DFT results

HSE run on SnPb₅S₃Te₃ (Cm) finished: computed band gap Eg = 0.66 eV
MACE-MPA-0 (machine-learned potential) run on VWMoMn (P4₂/mmc), +1% [001] uniaxial strain finished: average volume per atom = 14.4 Å³/atom